We ran rev-vdW-DF2 on inward diffusion of O at the Si/Ti-terminated Ti5Si3(0001) surface (2.1 O atoms/nm², from its most stable site on the surface to that up to 2.15 Å deep) (remark: not checked against measurements) and found that its overall barrier (without zero-point energy) is 1.13 eV, its zero-point correction to the barrier is -0.01 eV and its rate prefactor (300 °C) is 5.9e+12 s⁻¹.
When the etch step (*O)2SiF2 + HF(g) + NH3(g) → (*O)SiF3 + *OH + NH3(g) (HF breaking the Si-O back bond, with NH3 as the proton's relay; once the site has reacted with 1 HF) on α-quartz SiO2(10-10) at 7.6 vicinal silanol groups/nm² (1.31 nm² cell) is calculated with r²SCAN+rVV10 (remark: this method missed its lab check on barriers; a better way to the gas may need less; a lower path may exist; a proton is already shared or passed in the adsorbed state), the overall barrier (largest rise from any state to a later one, desorption included) is 1.62 eV.
When the ligand transfer F* + Zn(CH3)2 → CH3* + ZnF(CH3), which hands CH3 to a top Ga atom (originally bonded to 3 F and 2 O) on surface-fluorinated β-Ga2O3(010), 11.6 F nm⁻² (1.37 nm² cell) is calculated with HSE06-D3(BJ)//r²SCAN+rVV10 (remark: r2SCAN+rVV10 missed its lab check on barriers; no saddle was found; the product has a lower form; the surface is metastable, as it has a lower form), the overall barrier (largest rise from any state to a later one, desorption included) is 2.23 eV.
When the reaction O-H* + ZrCp(NMe2)3 → O-Zr(C5H5)(NMe2)2* + HNMe2 (first ligand exchange) on hydroxylated monoclinic HfO2(-111) surface with terminal and bridging OH densities of 2.3 and 2.3 nm⁻², respectively (1.31 nm² cell) is calculated with HSE06-D3(BJ)//r²SCAN+rVV10 (remark: r2SCAN+rVV10 missed its lab check on barriers; no saddle was found; the barrier from the intact adsorbed state is unknown; the path ends above the lowest product, and the step's own rise may be far lower), the overall barrier (largest rise from any state to a later one, desorption included) is 0.80 eV.
We ran RPBE//r²SCAN+rVV10 on the ligand transfer F* + BCl3 → Cl* + BFCl2, which hands Cl to a top Al atom (originally bonded to 2 O and 2 F) on fluorinated α-Al2O3(0001), θ(F) = 10.2 nm⁻² (1.37 nm² cell) (remark: r2SCAN+rVV10 missed its lab check on barriers; a lower path may exist; a more strongly bound state lies off this path; the starting site has a lower form) and found that its overall barrier (largest rise from any state to a later one, desorption included) is 0.53 eV.